Within r²SCAN-L, AgZn2GaS4 (silver zinc gallium sulfide) (No. 39) is found to have an electron effective mass of 0.18 mₑ.
Within HSE06@PBE, PbTaNO2 (No. 123) is found to have a calculated smallest valence-to-conduction band gap at the same k-point of 1.450 eV.
Within mBJ, K2SrCd2Te4 (potassium strontium cadmium telluride) (No. 12) (-2.4% biaxial strain in the (010) plane) is found to have a calculated smallest valence-to-conduction band gap at the same k-point of 2.098 eV.
Within r²SCAN+D3(BJ), SiS2 (No. 140) is found to have a m_h* (harmonic average over directions) of 1.750 mₑ.
ordered PbGe0.25Si1.75 (No. 156) (at 2 GPa) was studied in HSE06, where its calculated band gap equals 0.00 eV.
Within PBEsol+SOC, PuO (plutonium oxide) (No. 166) (remark: doubtful) is found to have a DOS within ~0.4 eV of E_F of 1.598 states/eV per atom.
Within PBEsol, Co2PtNi (Pmma) (at 8 GPa) is found to have a unit-cell edge length a of 3.589 Å, a b lattice parameter of 3.536 Å, a length of lattice vector c of 7.125 Å, a calculated density of 13.65 g/cm³, an average nearest-neighbor distance of 2.447 Å and a minimum first-shell coordination distance d_min of Ni of 2.508 Å.
C8H22N2O20 (No. 2) (at 4.5 GPa) was studied in r²SCAN+D3(BJ) (remark: doubtful), where its electron effective mass equals 6.41 mₑ.
AgSb2Se4 (R-3m) was studied in r²SCAN+D3(BJ) (remark: doubtful), where its DOS within ~0.2 eV of E_F equals 0.442 states/eV per atom.
Mo6W5Ru intermetallic (No. 71) was studied in r2SCAN, where its calculated density equals 14.10 g/cm³, its average nearest-neighbor distance equals 2.717 Å, its unit-cell edge length a equals 4.452 Å, its b lattice parameter equals 6.315 Å, its length of lattice vector c equals 13.37 Å and its ⟨d_NN⟩ (Mo site, 8-fold coordination) equals 2.730 Å.
Within r2SCAN, BaAl2ZrO6 (R32) is found to have a formation energy from the elements of -3.21 eV per atom.
Pd5Ag2Cu2Sn3 intermetallic (No. 44) (-1.2% uniaxial strain along [001]) was studied in r2SCAN, where its distance from Ag to its farthest first-shell neighbor equals 3.110 Å and its average transverse strain equals 0.480 %.
wurtzite AlN (+3% shear strain between [1-100] and [11-20]) was studied in HSEsol, where its electron effective mass equals 0.30 mₑ.
Ag2Co3 (I4/mmm) was studied in PBEsol, where its formation energy from the elements equals 0.24 eV per atom.
Within PBEsol+DMFT, Mg2Co2Ga intermetallic (No. 71) is found to have a maximum dynamically screened moment of a d shell in the paramagnetic state of 0.378 Bohr magnetons, a maximum equal-time d-shell moment of 1.378 Bohr magnetons and a mass enhancement m*/m of 1.809.
Within PBEsol, WMoP2Sb2 (No. 8) (-1.2% biaxial strain in the (001) plane) is found to have a DOS within ~0.2 eV of E_F of 0.213 states/eV per atom, a strain energy per atom of 4.690 meV/atom and an average in-plane stress (tensile positive) of -3.553 GPa.